DFT results

Calculations on monoclinic O8Ti2Tl4Zr in C2/m, No. 12 with r2SCANh yield a net magnetization of 0.00 μ_B/atom.
With r2SCAN+rVV10, we obtain for orthorhombic GeTe2 (germanium ditelluride) in Pna21, No. 33 (no spin) a mean atomic volume of 33.4 Å³ per atom.
With r²SCAN, we obtain for orthorhombic Au6O30Pd19Pt2 in Immm, No. 71 a ΔE_f of -0.47 eV/atom.
With r²SCAN, we obtain for cubic Co3N4Ru in P-43m, No. 215 a ΔE_f of 0.11 eV/atom.
Calculations on cubic N6OZr8 in Fm-3m, No. 225 with r²SCAN yield a mean atomic volume of 12.8 Å³ per atom.
With r²SCAN, we obtain for cubic BaCeKO6Sb in F-43m, No. 216 a B_0 of 143 GPa.
Calculations on rhombohedral Ge2IrPtTaTi in R3m, No. 160 with HSE yield a mean atomic volume of 17.6 Å³ per atom.
Calculations on cubic O4PbSr3 in I-43m, No. 217 (start: r²SCAN, carriers: holes) with G0W0@r2SCAN, with spin-orbit coupling where it matters, at 300 K yield a G0W0 hole density-of-states effective mass of 0.27 m_0.